First-principles data

formula  symmetry  system  theory  remark  ΔE_sub [eV]
Nb5Ni4P4  P-1  Au substituting for Ni, 1 in 8  PET-OMat-S (machine-learned potential)  -  1.97
kesterite-type copper zinc germanium sulfide  -  Si-for-Ge substitution, on 1 of 4 sublattice sites  r²SCAN  -  -0.90
ordered TaAs0.4P0.6  No. 187  Si-for-As substitution, on 1 of 6 sublattice sites  PET-OMat-S (machine-learned potential)  -  0.77
Ag2 Mg1 Sn1 Te4  No. 82  Cd-for-Ag substitution (site 2 of 2), on 1 of 8 sublattice sites  HSE  doubtful  0.08
Al1 C2 Ta2 Ti1  No. 194  Sn-for-Al substitution, on 1 of 8 sublattice sites  HSE  -  0.78
Pt1 Se4 V1  -  W-for-vanadium substitution in a sheet, on 1 of 6 sublattice sites  PET-OMat-S (machine-learned potential)  -  1.26
Ca2SnO4 (calcium orthostannate)  No. 55  Na-for-Sn substitution, on 1 of 4 sublattice sites  HSE  doubtful: it includes the strain energy of another functional's geometry  7.41
Ti2FeCoSb2  P-4m2  Nb substituting for Ti, 1 in 8  r²SCAN  doubtful  0.32